| Crystal | Space group | Case | Method | Remark | Result |
|---|---|---|---|---|---|
| Li2BF5 | I4_1/amd | negative charge carriers (e⁻) | HSE06+SOC | - | Seebeck coefficient at 900 K and a carrier concentration of 1e+18 cm⁻³ -592 uV/K; Seebeck coefficient at 900 K and a carrier concentration of 1e+19 cm⁻³ -394 uV/K; Seebeck coefficient at 900 K and a carrier concentration of 1e+20 cm⁻³ -204 uV/K; Seebeck coefficient at 900 K and a carrier concentration of 1e+21 cm⁻³ -66 uV/K |
| PtMgO3 | R3c | negative charge carriers (e⁻) | HSE06+SOC | - | Seebeck coefficient at 900 K and a carrier concentration of 1e+18 cm⁻³ -817 uV/K; Seebeck coefficient at 900 K and a carrier concentration of 1e+19 cm⁻³ -618 uV/K; Seebeck coefficient at 900 K and a carrier concentration of 1e+20 cm⁻³ -420 uV/K; Seebeck coefficient at 900 K and a carrier concentration of 1e+21 cm⁻³ -225 uV/K |
| C3H8CaNO7P | P2_1 | negative charge carriers (e⁻) | HSE06+SOC | - | Seebeck coefficient at 900 K and a carrier concentration of 1e+18 cm⁻³ -748 uV/K; Seebeck coefficient at 900 K and a carrier concentration of 1e+19 cm⁻³ -550 uV/K; Seebeck coefficient at 900 K and a carrier concentration of 1e+20 cm⁻³ -351 uV/K; Seebeck coefficient at 900 K and a carrier concentration of 1e+21 cm⁻³ -152 uV/K |
| Y2Se2S | Cmcm | holes | HSE06+SOC | - | Seebeck coefficient at 900 K and a carrier concentration of 1e+18 cm⁻³ 585 uV/K; Seebeck coefficient at 900 K and a carrier concentration of 1e+19 cm⁻³ 389 uV/K; Seebeck coefficient at 900 K and a carrier concentration of 1e+20 cm⁻³ 204 uV/K; Seebeck coefficient at 900 K and a carrier concentration of 1e+21 cm⁻³ 83 uV/K |
| Cs2MgH4 | I4/mmm | electrons | HSE06+SOC | - | Seebeck coefficient at 900 K and a carrier concentration of 1e+18 cm⁻³ -675 uV/K; Seebeck coefficient at 900 K and a carrier concentration of 1e+19 cm⁻³ -478 uV/K; Seebeck coefficient at 900 K and a carrier concentration of 1e+20 cm⁻³ -286 uV/K; Seebeck coefficient at 900 K and a carrier concentration of 1e+21 cm⁻³ -126 uV/K |
| MgZr2O5 | Cmcm | holes | r2SCAN+SOC | - | Seebeck coefficient at 900 K and a carrier concentration of 1e+18 cm⁻³ 833 uV/K; Seebeck coefficient at 900 K and a carrier concentration of 1e+19 cm⁻³ 634 uV/K; Seebeck coefficient at 900 K and a carrier concentration of 1e+20 cm⁻³ 437 uV/K; Seebeck coefficient at 900 K and a carrier concentration of 1e+21 cm⁻³ 244 uV/K |
| Cs3B6H12S4Br | P6_3mc | negative charge carriers (e⁻) | r2SCAN+SOC | - | Seebeck coefficient at 900 K and a carrier concentration of 1e+18 cm⁻³ -787 uV/K; Seebeck coefficient at 900 K and a carrier concentration of 1e+19 cm⁻³ -589 uV/K; Seebeck coefficient at 900 K and a carrier concentration of 1e+20 cm⁻³ -390 uV/K; Seebeck coefficient at 900 K and a carrier concentration of 1e+21 cm⁻³ -192 uV/K |
| HgCu2SiSeS3 | Cm | p-type transport | r2SCAN+SOC | The undoped crystal's own electrons and holes change the coefficient by 10 μV/K or more up to 10¹⁸ per cm³ at 600 K and up to 10¹⁹ at 900 K, and the second set's often at heavier doping and lower temperature too. Those values, of which some even have their sign reversed, hang on the gap, and on giving electrons and holes the same relaxation time. r2SCAN usually makes a gap too narrow. HSE06 gives these bands a gap of 1.39 eV | Seebeck coefficient at 900 K and a carrier concentration of 1e+18 cm⁻³ -168 uV/K; Seebeck coefficient at 900 K and a carrier concentration of 1e+19 cm⁻³ 364 uV/K; Seebeck coefficient at 900 K and a carrier concentration of 1e+20 cm⁻³ 399 uV/K; Seebeck coefficient at 900 K and a carrier concentration of 1e+21 cm⁻³ 213 uV/K |
| ZrSiSe | P4/nmm | holes | r2SCAN+SOC | The undoped crystal's own electrons and holes change the coefficient by 10 μV/K or more up to 10²⁰ per cm³ at 300 K, up to 10²⁰ at 600 K and up to 10²¹ at 900 K, and the second set's often at heavier doping and lower temperature too. Those values hang on the overlap, and on giving electrons and holes the same relaxation time. r2SCAN can close a real gap. HSE06 gives these bands no gap | Seebeck coefficient at 900 K and a carrier concentration of 1e+18 cm⁻³ 15 uV/K; Seebeck coefficient at 900 K and a carrier concentration of 1e+19 cm⁻³ 16 uV/K; Seebeck coefficient at 900 K and a carrier concentration of 1e+20 cm⁻³ 27 uV/K; Seebeck coefficient at 900 K and a carrier concentration of 1e+21 cm⁻³ 65 uV/K |
| ordered Mg0.5Cd0.5S | P3m1 | negative charge carriers (e⁻) | r2SCAN+SOC | - | Seebeck coefficient at 900 K and a carrier concentration of 1e+18 cm⁻³ -448 uV/K; Seebeck coefficient at 900 K and a carrier concentration of 1e+19 cm⁻³ -255 uV/K; Seebeck coefficient at 900 K and a carrier concentration of 1e+20 cm⁻³ -97 uV/K |
| TlI-type SnS | - | p-type transport | HSE06+SOC | - | Seebeck coefficient at 900 K and a carrier concentration of 1e+18 cm⁻³ 273 uV/K; Seebeck coefficient at 900 K and a carrier concentration of 1e+19 cm⁻³ 325 uV/K; Seebeck coefficient at 900 K and a carrier concentration of 1e+20 cm⁻³ 167 uV/K |
| tetragonal double perovskite GaSr2SbO6 | - | negative charge carriers (e⁻) | r2SCAN+SOC | - | Seebeck coefficient at 900 K and a carrier concentration of 1e+18 cm⁻³ -482 uV/K; Seebeck coefficient at 900 K and a carrier concentration of 1e+19 cm⁻³ -287 uV/K; Seebeck coefficient at 900 K and a carrier concentration of 1e+20 cm⁻³ -117 uV/K |